tetragonal TiCo2Mo (No. 139) / r2SCAN meta-GGA / density of states within about 0.2 eV of the Fermi level: 1.100 states/eV per atom / mean Fermi velocity: 3.349 10⁵ m/s
AgInSn (C2/m) / r2SCAN meta-GGA / density of states within about 0.2 eV of the Fermi level: 0.435 states/eV per atom
tetragonal Fe2Cu2Sr3O5S2 (No. 139), -1% biaxial strain in the (001) plane / r2SCAN meta-GGA / density of states within about 0.4 eV of the Fermi level: 0.223 states/eV per atom / spin polarisation near the Fermi level: -49.07 % / largest spin moment on one atom: 3.940 μB / energy relative to the unstrained cell: 2.455 meV/atom / mean in-plane stress, positive in tension: -2.446 GPa
monoclinic Cu3PTe2S2 (No. 7) / DFT (PBEsol) / mean distance from the Cu site to its first shell of neighbours: 2.495 Å
monoclinic C2H4N2O2 (No. 14) / HSE06+D3(BJ) / calculated band gap: 4.85 eV
tetragonal ZnFe6Ge (No. 123) / MACE-MPA-0 (machine-learned potential) / lowest optical phonon at the zone centre (negative if imaginary): 133.2 cm⁻¹
rhombohedral GaS (No. 166) / TASK / hole mass (harmonic mean over directions): 0.638 m_e
Ag3PS4 (I-42m) / PET-OMat-S (machine-learned potential) / bulk modulus: 53 GPa
trigonal ThNa2Sb2 (No. 164) / HSEsol (remark: doubtful) / hole mass (harmonic mean over directions): 0.312 m_e
tetragonal NiCu3Ti12 (No. 139), -1% uniaxial strain along [110] / DFT (PBEsol) / volume: 15.1 Å³ per atom
hexagonal Ba3As2Sb (No. 189) / DFT (PBEsol) / bulk modulus: 35 GPa
trigonal TiZr3As4 (No. 156) / DFT (PBEsol) / volume: 19.1 Å³ per atom
tetragonal Pd8SeS (No. 81), -1.6% uniaxial strain along [100] / SevenNet-l3i5 (machine-learned potential) / volume: 15.7 Å³ per atom
monoclinic NaRbO6 (No. 12) / DFT (PBEsol) / density of states within about 0.2 eV of the Fermi level: 1.488 states/eV per atom
hexagonal ZnCdMgSe3 (No. 186) / DFT (PBEsol) / calculated smallest direct gap: 1.024 eV
monoclinic Si (No. 12), +3.6% biaxial strain in the (010) plane / evGW@r2SCAN / calculated band gap: 1.34 eV [measured: unstrained Si (adamantine, Fd-3m): band gap 1.12 eV (300 K)]
tetragonal NiPt2Sc (No. 139) / HISS / calculated band gap: 0.00 eV
trigonal AlGa2As2P (No. 156) / GAM (remark: without LO-TO splitting) / top optical phonon: 389 cm⁻¹
VW3Se7Te (P3m1) / PBEsol+SOC / net moment: 0.07 μB per atom
cubic Pd3NiFe12 (No. 221), on the lattice of Fe12Co3Ni / SOGGA / density of states within about 0.4 eV of the Fermi level: 1.140 states/eV per atom / spin polarisation near the Fermi level: -45.17 % / largest spin moment on one atom: 2.625 μB
ZrNbMo2Cr4C4 (I4mm), at 7.5 GPa / r2SCAN meta-GGA / density of states within about 0.4 eV of the Fermi level: 0.583 states/eV per atom
monoclinic AlGaIn4As6 (No. 8) / r2SCAN meta-GGA / calculated band gap: 0.45 eV
C4S6 (P21/c) / PBEsol0 / calculated band gap: 2.99 eV
rhombohedral ZrRb2I3Br3 (No. 166), at 3 GPa / r2SCAN meta-GGA / volume: 34.3 Å³ per atom
monoclinic Zn2Cu4SiGeS8 (No. 5), +3% uniaxial strain along [010], other dimensions held / HSE06 hybrid DFT / calculated band gap: 2.23 eV
orthorhombic LiAu9 (No. 47) / DFT (PBEsol) / lowest optical phonon at the zone centre (negative if imaginary): 22.08 cm⁻¹
LaCu (P63/mmc) / DFT-LDA / energy of formation: -0.09 eV per atom
tetragonal CO2 (No. 136) / DD-r2SCANH / calculated smallest direct gap: 12.40 eV
trigonal RhSrNaF6 (No. 149) / HSE06 hybrid DFT / lattice constant a: 5.545 Å / lattice constant c: 5.164 Å / density: 3.955 g/cm³ / mean distance to the nearest neighbour: 2.064 Å / shortest distance from Rh to its first shell of neighbours: 1.981 Å / longest distance from Rh to its first shell of neighbours: 1.981 Å
monoclinic C5H4N2S2 (No. 11) / HSE12s / calculated band gap: 1.55 eV
monoclinic Sn3Si3N8 (No. 6) / PET-OMat-S (machine-learned potential) / volume: 13.6 Å³ per atom
CuPt-ordered InGaAs2 (R3m) / TASK / median energy of the optical transitions: 4.555 eV